Computed values

amorphous SiO2 with 4.1 OH per nm², reaction O-H* + Mo(NtBu)2(NMe2)2 → O-Mo(NtBu)(NHtBu)(NMe2)2* (Mo(NtBu)2(NMe2)2 = bis(tert-butylimido)bis(dimethylamido)molybdenum), 1.45 nm² cell; rev-vdW-DF2//r²SCAN+rVV10 (remark: not checked against measurements; one patch of a glass that a learned potential made; the reference surface relaxed to a lower form; the slab has a lower form); reaction energy from the separated reactants to the adsorbed products -1.54 eV